Computed values

CsRbNa2HfO4 in Ima2 was studied in r²SCAN+rVV10, where its net magnetic moment equals 0.0 μB/atom. Within r2SCAN, NaLuPt₆Au₂B₂ in P6/mmm is found to have a net magnetic moment of 0.0 μB/atom. Within r2SCAN, KPt4Ge12 in Im-3 is found to have a net magnetic moment of 0.0 μB/atom. Within r2SCAN, HfZr2PS4 in R-3m is found to have a net magnetic moment of 0.0 μB/atom.